First-principles data

| Formula | Space group | Theory | Volume [Å³/atom] |
|---|---|---|---|
| Ti8Co5Ir3 intermetallic | I4/mmm | DFT (r2SCAN) | 14.0 |
| Pb4Ca2Se3S3 | Pmmm | LAK | 28.3 |
| Mg3HgSe4 | P-43m | DFT (r2SCAN) | 27.0 |
| Pd2La2SiAs | P-6m2 | DFT (PBEsol) | 21.8 |